r2SCAN+rVV10 predicts that Pa<sub>6</sub>NCl<sub>15</sub> (Im-3m, #229) has a site-projected magnetic moment of Pa of 0.54 Bohr magnetons.
r²SCAN gives AlCuSm (P-62m, #189) an unscreened plasma energy of the conduction electrons of 3.04 eV, a smallest principal Drude plasma energy ħω_p of 2.65 eV, a lowest-energy plasmon of 13.98 eV, a solar energy absorption of an opaque layer of 43 %, a visible transmittance T<sub>vis</sub> at a film thickness of 10 nm of 22 % and a width of the photon-energy range with hyperbolic dispersion of 0.00 eV.
r²SCAN gives Y<sub>2</sub>CF<sub>2</sub> (P-3m1, #164) a modulus of rigidity (G) of 74.8 GPa, a Young modulus of 187 GPa, a Poisson's coefficient ν of 0.25, a theoretical density of 5.15 g/cm³, a K of 124 GPa and a universal elastic anisotropy index of 0.21.
r2SCAN+rVV10 gives Sr<sub>2</sub>P<sub>3</sub> (P2<sub>1</sub>/c, #14) a volume of 24.5 Å³ per atom.
r²SCAN gives Pb<sub>3</sub>Pt<sub>3</sub>Eu<sub>2</sub>La (Amm2, #38) a density of states at the Fermi energy of 0.93 per eV per atom.
r²SCAN predicts that Zr2GeSi (P21/m) has a PDOS(E<sub>F</sub>) of zirconium 4d orbitals per eV per atom of Zr of 0.39, a PDOS(E<sub>F</sub>) of germanium 4s orbitals per eV per atom of Ge of 0.006, a PDOS(E<sub>F</sub>) of germanium 4p orbitals per eV per atom of Ge of 0.066 and a PDOS(E<sub>F</sub>) of silicon 3p orbitals per eV per atom of Si of 0.061.
r2SCAN+rVV10 gives CdBaSb<sub>2</sub> (I4/mmm, #139) a single-crystal elastic constant C11 of 90.0 GPa, a single-crystal elastic constant C12 of 22.2 GPa, a single-crystal elastic constant C13 of 23.3 GPa, a single-crystal elastic constant C33 of 54.6 GPa, a single-crystal elastic constant C44 of 25.5 GPa and a single-crystal elastic constant C66 of 30.3 GPa.
r²SCAN predicts that PaZnBa<sub>2</sub>O<sub>6</sub> (Fm-3m, #225) has a total magnetic moment per atom of 0.10 μB/atom.
r2SCAN+U gives Ti<sub>2</sub>LaSrO<sub>6</sub> (Pc, #7) a minimum titanium–oxygen bond distance d<sub>min</sub> of 1.95 Å, a minimum lanthanum–oxygen bond distance d<sub>min</sub> of 2.45 Å and a minimum strontium–oxygen bond distance d<sub>min</sub> of 2.51 Å.
r²SCAN predicts that Hf<sub>3</sub>SiC<sub>2</sub> (P6<sub>3</sub>/mmc, #194) has a PDOS(E<sub>F</sub>) of hafnium 5d orbitals per eV per atom of Hf of 0.39, a PDOS(E<sub>F</sub>) of silicon 3p orbitals per eV per atom of Si of 0.20 and a PDOS(E<sub>F</sub>) of carbon 2p orbitals per eV per atom of C of 0.066.
r²SCAN predicts that Au<sub>8</sub>CuSi<sub>2</sub> (Immm, #71) has a 400–700 nm absorption cross section per volume of a sphere in water in the small-particle limit of 19 μm²/μm³ and a 700–1350 nm absorption cross section per volume of a sphere in water in the small-particle limit of 3.7 μm²/μm³.
r2SCAN+rVV10 predicts that Ga<sub>2</sub>InKI<sub>4</sub> (P2/m, #10) has a CBM effective mass of 0.30 m_0.
r²SCAN gives NpCuO<sub>4</sub> (P2<sub>1</sub>/c, #14) an effective mass of holes at 17° to the bc-plane normal of 2.5 m_0, an effective mass of holes in the b direction of 3.4 m_0 and a hole mass 17° off the c-axis of 4.5 m_0.
r²SCAN predicts that Fe<sub>4</sub>MgY (F-43m, #216) has a 400–700 nm absorption cross section per volume of a sphere in water in the small-particle limit of 19 μm²/μm³ and a 700–1350 nm absorption cross section per volume of a sphere in water in the small-particle limit of 5.1 μm²/μm³.
r²SCAN predicts that Al<sub>4</sub>RhLa (Pmma, #51) has a R at λ = 450 nm of 57 %, a R at λ = 550 nm of 58 %, a R at λ = 633 nm of 58 % and a R at λ = 650 nm of 58 %.
r2SCAN+rVV10 gives BiBa<sub>4</sub>As<sub>2</sub> (I-42d, #122) an absorptive part of the interband relative permittivity at 3 eV of 6.5 and an absorptive part of the interband relative permittivity at 5 eV of 8.7.
r²SCAN gives TiZrGe (P-62m, #189) (remark: metallic, and in good metals electrons carry most of the heat) an electronic part of the thermal conductivity at 300 K derived from the electrical resistivity via the W–F law of 19 W/m·K, a K/μ of 1.64, a longitudinal sound velocity v<sub>L</sub> of 6.23 km/s, a transverse sound velocity of 3.61 km/s, a Debye velocity of 4.01 km/s, a θ<sub>D</sub> of 454 K and a κ<sub>min</sub> of 1.1 W/m·K.
r2SCAN+rVV10 gives ZnGdFrPo<sub>3</sub> (Cmcm, #63) an average Bader volume per Fr atom of 44.3 Å^3, an average Bader volume per Gd atom of 19.4 Å^3, an average Bader volume per Zn atom of 18.3 Å^3 and an average Bader volume per Po atom of 50.6 Å^3.
r²SCAN gives Ag<sub>2</sub>PdLa (Cmcm, #63) a R at λ = 450 nm of 44 %, a R at λ = 550 nm of 48 %, a R at λ = 633 nm of 56 % and a R at λ = 650 nm of 57 %.
r²SCAN gives AlGa<sub>2</sub>PdSc<sub>3</sub>Ge<sub>2</sub> (Amm2, #38) an absorptive part of the interband relative permittivity at 3 eV of 17 and an absorptive part of the interband relative permittivity at 5 eV of 9.8.
r²SCAN predicts that InRhHf<sub>4</sub> (P4/mmm, #123) has a R at λ = 450 nm of 55 %, a R at λ = 550 nm of 54 %, a R at λ = 633 nm of 56 % and a R at λ = 650 nm of 55 %.
r2SCAN + SOC predicts that BaLaF5 (C2/c) has a r2SCAN band gap with spin-orbit coupling of 7.43 eV.
r²SCAN predicts that Sn<sub>3</sub>GaRh<sub>4</sub>Ca<sub>2</sub> (P-4m2, #115) has a width of the photon-energy range with hyperbolic dispersion of 0.00 eV and an interband ε<sub>2</sub> averaged over 800–2500 nm of 41.
r²SCAN predicts that TiRhMnS<sub>4</sub> (Cm, #8) has a main component V<sub>zz</sub> of the EFG tensor at Mn of -1.87 ×10²¹ V/m², an EFG asymmetry parameter η at the Mn site of 0.17, a magnitude of C<sub>Q</sub>(Mn) of 14.9 MHz, a maximum manganese nuclear quadrupole resonance (NQR) frequency of 4.44 MHz, a main component V<sub>zz</sub> of the EFG tensor at Rh of 0.93 ×10²¹ V/m² and an EFG asymmetry parameter η at the Rh site of 0.80.